{"compound": "Ge2WCrTe6", "system": "2D sheet, biaxial in-plane strain ε = +1.2%", "method": "DFT (PBEsol)", "average nearest-neighbor distance ⟨d_NN⟩ [Å]": 2.606, "thickness excluding van der Waals radii [Å]": 3.379, "minimum distance from W to its nearest neighbors [Å]": 2.754, "longest center-to-vertex distance in the W coordination polyhedron [Å]": 2.754}
{"compound": "ZrTe2", "space_group": "P-3m1", "system": "(0001) biaxial strain, ε_∥ = +2.25%, ε_⊥ = 0", "method": "PBE+D3(BJ)", "average nearest-neighbor distance ⟨d_NN⟩ [Å]": 2.904, "minimum distance from Te to its nearest neighbors [Å]": 2.904, "longest center-to-vertex distance in the Te coordination polyhedron [Å]": 2.904}
{"compound": "TaSn2ScO6", "space_group": "Pmm2", "system": "lattice parameters set to ScPb2TaO6 values", "method": "DFT (PBE)", "average nearest-neighbor distance ⟨d_NN⟩ [Å]": 2.025, "average Sn-site bond length (6 nearest neighbors) [Å]": 2.576}
{"compound": "GaInTe2", "space_group": "I222", "system": "(010) biaxial strain, ε_∥ = +2%, ε_⊥ = 0", "method": "DFT (PBEsol)", "average nearest-neighbor distance ⟨d_NN⟩ [Å]": 2.881, "minimum distance from Te to its nearest neighbors [Å]": 2.672, "longest center-to-vertex distance in the Te coordination polyhedron [Å]": 2.830}
{"compound": "In2Ga3As2Sb3", "space_group": "Cm", "system": "on the lattice of In2Al3As2Sb3", "method": "DFT (PBEsol)", "average nearest-neighbor distance ⟨d_NN⟩ [Å]": 2.586, "average Ga-site bond length (4 nearest neighbors) [Å]": 2.573}
{"compound": "Ga2AlN3", "space_group": "Cc", "system": "-3% biaxial strain in the (001) plane, other dimensions held", "method": "DFT (PBE)", "average nearest-neighbor distance ⟨d_NN⟩ [Å]": 1.882, "minimum distance from Al to its nearest neighbors [Å]": 1.858, "longest center-to-vertex distance in the Al coordination polyhedron [Å]": 1.884}
{"compound": "Mo3WSe8", "space_group": "Pmm2", "system": "lattice parameters set to WMo3S8 values", "method": "r2SCAN+rVV10", "average nearest-neighbor distance ⟨d_NN⟩ [Å]": 2.495, "average Se-site bond length (3 nearest neighbors) [Å]": 2.495}
{"compound": "TaFeCa4O8", "space_group": "Cmmm", "system": "lattice parameters set to Sr4FeTaO8 values", "method": "DFT (PBEsol)", "average nearest-neighbor distance ⟨d_NN⟩ [Å]": 2.077, "average Ca-site bond length (9 nearest neighbors) [Å]": 2.667}
{"compound": "TiSc3O6", "space_group": "P-62m", "system": "lattice parameters set to Y3TiO6 values", "method": "DFT (r2SCAN)", "average nearest-neighbor distance ⟨d_NN⟩ [Å]": 2.062, "average Sc-site bond length (5 nearest neighbors) [Å]": 2.247}
{"compound": "Ti3ZrO8", "space_group": "C222", "system": "+3% axial strain along [001] at fixed cross-section", "method": "DFT (PBEsol)", "average nearest-neighbor distance ⟨d_NN⟩ [Å]": 1.966, "minimum distance from Zr to its nearest neighbors [Å]": 2.070, "longest center-to-vertex distance in the Zr coordination polyhedron [Å]": 2.111}
{"compound": "Ti2RuHfO8", "space_group": "P2", "system": "lattice parameters set to HfZrTi2O8 values", "method": "DFT (PBE)", "average nearest-neighbor distance ⟨d_NN⟩ [Å]": 1.979, "average Ru-site bond length (6 nearest neighbors) [Å]": 2.027}
{"compound": "HfZrO4", "space_group": "P-4m2", "system": "lattice parameters set to ZrTiO4 values", "method": "DFT (LDA)", "average nearest-neighbor distance ⟨d_NN⟩ [Å]": 2.047, "average Hf-site bond length (4 nearest neighbors) [Å]": 2.043}
{"compound": "CuGaO2", "space_group": "R-3m", "system": "on the lattice of CuAlO2", "method": "DFT (PBEsol)", "average nearest-neighbor distance ⟨d_NN⟩ [Å]": 1.835, "average Ga-site bond length (6 nearest neighbors) [Å]": 1.936}
{"compound": "In2GaAlP4", "space_group": "Cm", "system": "on the lattice of In2GaAlAs4", "method": "DFT (r2SCAN)", "average nearest-neighbor distance ⟨d_NN⟩ [Å]": 2.498, "average P-site bond length (4 nearest neighbors) [Å]": 2.551}
{"compound": "AlBCSe", "space_group": "P3m1", "system": "lattice parameters set to AlBCS values", "method": "rVV10", "average nearest-neighbor distance ⟨d_NN⟩ [Å]": 2.072, "average Se-site bond length (3 nearest neighbors) [Å]": 2.584}
{"compound": "NbTiSr2O6", "space_group": "P4/mmm", "system": "(001) biaxial strain, ε_∥ = -3%, ε_⊥ = 0", "method": "DFT (PBE)", "average nearest-neighbor distance ⟨d_NN⟩ [Å]": 2.103, "minimum distance from Sr to its nearest neighbors [Å]": 2.700, "longest center-to-vertex distance in the Sr coordination polyhedron [Å]": 2.883}
{"compound": "HfZrNb2O8", "space_group": "Pm", "system": "on the lattice of HfZrTi2O8", "method": "DFT (PBEsol)", "average nearest-neighbor distance ⟨d_NN⟩ [Å]": 2.038, "average Nb-site bond length (5 nearest neighbors) [Å]": 2.047}
{"compound": "CuLaOS", "space_group": "P4/nmm", "system": "(001) biaxial strain, ε_∥ = +2%, ε_⊥ = 0", "method": "DFT (PBEsol)", "average nearest-neighbor distance ⟨d_NN⟩ [Å]": 2.382, "minimum distance from S to its nearest neighbors [Å]": 2.403, "longest center-to-vertex distance in the S coordination polyhedron [Å]": 2.403}
{"compound": "Pt2GeSi", "space_group": "Pmc2_1", "system": "+2.4% axial strain along [001] at fixed cross-section", "method": "DFT (PBEsol)", "average nearest-neighbor distance ⟨d_NN⟩ [Å]": 2.444, "minimum distance from Ge to its nearest neighbors [Å]": 2.508, "longest center-to-vertex distance in the Ge coordination polyhedron [Å]": 2.994}
{"compound": "Ni2SrAs2", "space_group": "P4/nmm", "system": "lattice parameters set to SrPt2As2 values", "method": "DFT (PBE)", "average nearest-neighbor distance ⟨d_NN⟩ [Å]": 2.697, "average distance from the Ni site to the atoms in its nearest-neighbour shell [Å]": 2.555}
{"compound": "SnNaP", "space_group": "P4/nmm", "system": "lattice parameters set to NaZnP values", "method": "DFT (PBEsol)", "average nearest-neighbor distance ⟨d_NN⟩ [Å]": 2.605, "average Sn-site bond length (4 nearest neighbors) [Å]": 2.833}
{"compound": "SnSiC2", "space_group": "P-4m2", "system": "lattice parameters set to GeSiC2 values", "method": "DFT (PBEsol)", "average nearest-neighbor distance ⟨d_NN⟩ [Å]": 1.884, "average Sn-site bond length (4 nearest neighbors) [Å]": 2.044}
{"compound": "In2AlP2Sb", "space_group": "Imm2", "system": "on the lattice of In2AlAs2Sb", "method": "DFT (r2SCAN)", "average nearest-neighbor distance ⟨d_NN⟩ [Å]": 2.597, "average P-site bond length (4 nearest neighbors) [Å]": 2.601}
{"compound": "Sb3GaSe4Te2", "system": "2D sheet, biaxial in-plane strain ε = +6%", "method": "DFT (PBE)", "average nearest-neighbor distance ⟨d_NN⟩ [Å]": 2.729, "thickness excluding van der Waals radii [Å]": 7.170, "minimum distance from Ga to its nearest neighbors [Å]": 2.489, "longest center-to-vertex distance in the Ga coordination polyhedron [Å]": 3.931}
{"compound": "CuBi2O4", "space_group": "I4/mmm", "system": "lattice parameters set to Gd2CuO4 values", "method": "DFT (PBE)", "average nearest-neighbor distance ⟨d_NN⟩ [Å]": 2.162, "average Bi-site bond length (4 nearest neighbors) [Å]": 2.317}
{"compound": "SnHfS2Se2", "system": "2D sheet, uniaxial strain of +1.5% parallel to the shortest primitive vector, no Poisson relaxation", "method": "DFT (PBE)", "average nearest-neighbor distance ⟨d_NN⟩ [Å]": 2.597, "thickness excluding van der Waals radii [Å]": 3.068, "minimum distance from Sn to its nearest neighbors [Å]": 2.635, "longest center-to-vertex distance in the Sn coordination polyhedron [Å]": 2.799}
{"compound": "Pb2HfTiO6", "space_group": "R3m", "system": "+1.5% biaxial strain in the (11-20) plane, other dimensions held", "method": "DFT (PBEsol)", "average nearest-neighbor distance ⟨d_NN⟩ [Å]": 2.057, "minimum distance from Hf to its nearest neighbors [Å]": 2.004, "longest center-to-vertex distance in the Hf coordination polyhedron [Å]": 2.199}
{"compound": "Be2ZnCdO4", "space_group": "Pm", "system": "-1.5% uniaxial strain along [100], other dimensions held", "method": "DFT (PBEsol)", "average nearest-neighbor distance ⟨d_NN⟩ [Å]": 1.740, "minimum distance from Be to its nearest neighbors [Å]": 1.569, "longest center-to-vertex distance in the Be coordination polyhedron [Å]": 1.750}
{"compound": "AsSb3Se2Te4", "space_group": "Cm", "system": "lattice parameters set to ScSb3Se2Te4 values", "method": "PBE+D3(BJ)", "average nearest-neighbor distance ⟨d_NN⟩ [Å]": 2.918, "average As-site bond length (3 nearest neighbors) [Å]": 2.725}
{"compound": "IrCo2Ni", "space_group": "R-3m", "system": "on the lattice of FeCo2Ni", "method": "DFT (PBE)", "average nearest-neighbor distance ⟨d_NN⟩ [Å]": 2.454, "average Ir-site bond length (12 nearest neighbors) [Å]": 2.539}
{"compound": "PtRu3", "space_group": "Pm-3m", "system": "lattice parameters set to Fe3Pt values", "method": "DFT (PBEsol)", "average nearest-neighbor distance ⟨d_NN⟩ [Å]": 2.594, "average Ru-site bond length (12 nearest neighbors) [Å]": 2.594}
{"compound": "ZnCdS2", "space_group": "P3m1", "system": "(0001) biaxial strain, ε_∥ = +2.4%, ε_⊥ = 0", "method": "DFT (PBE)", "average nearest-neighbor distance ⟨d_NN⟩ [Å]": 2.442, "minimum distance from Zn to its nearest neighbors [Å]": 2.374, "longest center-to-vertex distance in the Zn coordination polyhedron [Å]": 2.470}